- Ti10PdPt [C2/m]: PET-OMAD-S (machine-learned potential) K0 118 GPa
- ZrPd6Ga [Amm2], +1.5% equibiaxial strain in (001), other strain components zero: PET-OMAD-S (machine-learned potential) E_strain 8.223 meV per atom, mean biaxial stress (tension positive) 5.573 GPa
- Cs2CdGeO4 [I-4]: PBEsol calculated density 5.565 g/cc, ⟨dNN⟩ 2.138 Å, a 6.184 Å, c-axis length 8.034 Å, average distance from the Cs site to its 4 nearest neighbors 3.021 Å
- MgLa2CoAu [P4/mmm]: mBEEF electronic DOS in a window of about ±0.2 eV centered on the Fermi energy 0.599 states/eV per atom